First-principles data

## CH₈N₄O₄Se in P-1
vdW-DF2 results
electron effective mass: 0.95 m_e

## SnHf₂SSe₅ in P3m1, (0001) biaxial strain, ε = +1%
r2SCAN+D3(BJ) results
electron effective mass: 0.46 m_e

## Al₄Ga₂AsSb₅ in P3m1
DFT (PBEsol) results
remark: doubtful: the gap is so narrow that the bands may be inverted
electron effective mass: 0.05 m_e

## In₃NaAs₂Se₂ in P-4m2
PBEsol+D3(BJ) results
remark: doubtful: the gap is so narrow that the bands may be inverted
electron effective mass: 0.04 m_e

## BaCuSeF in P4/nmm, on the lattice of SrCuSeF
r2SCAN+D3(BJ) results
electron effective mass: 0.43 m_e

## Zn₃PbTe₄ in R3m
DFT (PBEsol) results
electron effective mass: 0.46 m_e

## C4Cl3CoO4Si in R3
r2SCAN+rVV10 results
electron effective mass: 6.66 m_e

## Cd₃Mg₂S₃Se₂ in Imm2, [001] axis strained uniaxially by +1%
DFT (PBEsol) results
electron effective mass: 0.15 m_e

## SrHOF in P63mc
HSE06 hybrid DFT results
electron effective mass: 0.50 m_e

## CH₇N₇O₄ in Pc, (001) biaxial strain, ε = -1%
DFT-LDA results
remark: doubtful
electron effective mass: 6.87 m_e

## InGaAlTe3 in Cm, +0.8% biaxial strain in the (001) plane
r2SCAN+D3(BJ) results
electron effective mass: 0.26 m_e

## SnBr₂I₂ in C2/c, pressure: 1.5 GPa
rev-vdW-DF2 results
remark: doubtful
electron effective mass: 1.32 m_e

## BaKP in F-43m
HSE06 hybrid DFT results
electron effective mass: 0.27 m_e

## AlGaB₂As₄ in P1
DFT (PBEsol) results
electron effective mass: 0.24 m_e

## Li₄H₁₆As₃PC₄O₁₂ in P1
r2SCAN+D4 results
remark: doubtful: the cell isn't fully relaxed
electron effective mass: 0.58 m_e

## InTlF₆ in R-3, lattice parameters set to TlGaF₆ values
TASK results
electron effective mass: 0.65 m_e